TeS2 (P-3) by r2SCAN+rVV10 -> magnetization M 0.0 μ_B/atom
Zr₃HgN₂ (P6₃/mmc) by r²SCAN -> calculated density 8.93 g/cm³, cohesive energy of the solid 5.90 eV per atom, electronic DOS g(EF) 0.232 per eV per atom
GeSe₂ (Fdd2) by r2SCAN+rVV10 -> ε_STH − ε_VBM 0.41 eV, stabilisation energy of the self-trapped hole relative to the delocalised hole 0.03 eV
orthorhombic BaSiO₃, F atom occupying an O lattice site (F_O) by the study of a defect in HSE06 (with r2SCAN's lattice and size correction) -> HSE06 dopant donor ionization energy EC − ED 1.68 eV, HSE06 acceptor ionisation energy of the defect, measured from the top of the valence band 4.70 eV, HSE06 trap depth of the deepest defect level, relative to the nearest band edge 1.68 eV
TaAu₂CuTe₄ (P4̄2m), (1 0 0) slab by r2SCAN+rVV10 (remark: may be polar) -> surface formation energy 0.6 J/m^2
WPd2 (I4/mmm) by r²SCAN -> calculated density 14.53 g/cm³, signed distance to the hull of all other phases (positive above) 202 meV atom⁻¹, cohesive energy of the solid 5.27 eV per atom, electronic DOS g(EF) 0.34 per eV per atom
Ru₂CaO₆ (P3̄1m) by r²SCAN -> magnetization M 0.0 μ_B/atom
Mg7HfSn7GeF48 (R3) by HSE -> calculated band gap including spin-orbit coupling 4.79 eV
Al₂Fe₅Ti (P4/mmm) by r²SCAN -> formation energy from the elements -0.2 eV per atom
V₄CsO₈ (Cm), (0 0 1) slab by r²SCAN -> surface formation energy 0.3 J/m^2
Be₁₅Au₂₂Ir₁₀ (P2/m), compare: mixture by GGA-PBEsol -> V0 (PBEsol) 13.56 Å³ per atom, E_f (PBEsol) -0.311 eV per atom
HfGe2 (Fddd), dilute Ga solute by r²SCAN -> enthalpy of dissolution per Ga atom 0.09 eV, E_sol(Ga) at the solubility limit 0.56 eV, ΔV_rel(Ga) 0.7 Å³, heat of solution at saturation minus that from the element 0.48 eV
pyrite-type CdS2 (Pa-3), (100) surface by r2SCAN+rVV10 -> surface formation energy 0.5 J/m^2
TiO2 (P21/m) by r²SCAN -> formation energy from the elements -3.2 eV per atom; vs experimental value: TiO2 (rutile, P42/mnm): formation enthalpy -944 kJ/mol (298 K)
SrZr2N3 (P63mc) by r²SCAN -> formation energy from the elements -1.6 eV per atom
Al₄Ru₄ZrSc (Cmmm) by r²SCAN -> bulk modulus 178 GPa
Sn₂₆Pd₂₇Zr₂₅ (R3) by r²SCAN -> calculated density 8.20 g/cm³, cohesive energy of the solid 5.14 eV per atom, electronic DOS g(EF) 0.341 per eV per atom
Ag₂BaSiSe₃S (Cm), (0 1 0) slab by r2SCAN+rVV10 -> surface formation energy 0.6 J/m^2
GdCsO₂ (P6₃/mmc), (0001) slab by r2SCAN+rVV10 -> surface formation energy 0.5 J/m^2
VZrSi (P4/nmm) by GGA-PBEsol -> calculated density 5.92 g/cm³, signed distance to the hull of all other phases (positive above) -46 meV atom⁻¹, electronic DOS g(EF) 0.49 per eV per atom
Mo₃As (I4̄2m) by r²SCAN -> magnetization M 0.0 μ_B/atom
Se2S7 (P31) by r2SCAN+rVV10 -> formation energy from the elements 0.0 eV per atom
antiperovskite InLa₃N by r²SCAN -> calculated density 6.67 g/cm³, signed distance to the hull of all other phases (positive above) -76 meV atom⁻¹, cohesive energy of the solid 4.83 eV per atom, electronic DOS g(EF) 0.44 per eV per atom; vs experimental value: density 6.821 g/cm³ (cubic, calculated from X-ray lattice parameter)
Be₃Cr₂Si (P4₃32) by r²SCAN -> bulk modulus 131 GPa
SnAg₂YTe₄ (R3̄m), (011̄8) slab, slab: large by the study of adsorption in BEEF-vdW (on RPBE's structures) -> Bayesian error estimate σ for the adsorption energy of hydrogen (BEEF-vdW) 0.11 eV, BEEF-vdW ensemble standard deviation of the CO adsorption energy 0.15 eV, BEEF-vdW ensemble uncertainty in the adsorption energy difference between H and CO 0.16 eV
Ca2HfTiO6 (P21/c) by r²SCAN -> modulus of rigidity 104 GPa, Young's modulus of elasticity 261 GPa
Cu₃K₃P₂ (R3̄m) by r2SCAN+rVV10 -> modulus of rigidity 15 GPa, Young's modulus of elasticity 39 GPa
OsIrSbTeS₂ (P2₁), NSP calculation by r2SCAN+rVV10 -> mean atomic volume 18 Å³ per atom
δ-V₂LiO₅ (Cmcm) by PBE0 -> formation energy from the elements -2.5 eV per atom
SnHgAg₂Se₃S (Cm), (0 0 1) slab by r2SCAN+rVV10 (remark: may be polar) -> surface formation energy 0.8 J/m^2
GaMgSrLiSe₄ (I4̄) by r²SCAN -> mean atomic volume 25 Å³ per atom
Mg5RhPd5Pb (Pmmm), (001) surface by r²SCAN -> work function φ 4.0 eV